Computed values

Crystal; Space group; Functional; Heat of formation [eV per atom]
Sn₂GeSiO₈; C2/m, #12; SevenNet-l3i5 (machine-learned potential); -1.78